Computed values

## Ru(0001), with a quarter layer of O in hcp hollows (2×2), surface Ru atom (bonded to 9 Ru, and to S of the adsorbate; 1.2 Å below the adsorbate-free surface's top heavy atom) beside intact adsorbed HexSH, coverage 0.99 per nm²
RPBE ΔSCF on r2SCAN+rVV10 geometries results
remark: its lab check passed, but had no case like this
Ru 3d5/2 binding energy (referenced to the Fermi level, calibrated to one measured line): 279.69 eV
Ru 3d5/2 core-level shift with respect to the substrate line: -0.31 eV

## pristine RuAl (110) facet, surface Ru atom (bonded to 6 Al and 4 Ru, and to Cl of the adsorbate; level with the adsorbate-free surface's top heavy atom; one of 3 alike) beside reacted WCl6 (split into Cl4W (on Al and Ru) and 2 × Cl (on Al and Ru)), areal coverage of 1.00 per square nanometer
RPBE ΔSCF on r2SCAN+rVV10 geometries results
remark: its lab check passed, but had no case like this; its calibration, in a metal, may not carry over; other products may be lower
Ru 3d5/2 binding energy (referenced to the Fermi level, calibrated to one measured line): 278.71 eV